crystal, symmetry, method, ρ_calc [g/cm^3], average nearest-neighbour interatomic distance [Å], unit cell dimension a [Å], b lattice parameter [Å], c lattice constant [Å], mean bond length between the Pt site and its 6 nearest neighbours [Å]
PtNiSi2, "Pmc21, No. 26", r²SCAN, 9.561, 2.316, 3.454, 5.811, 5.364, 2.510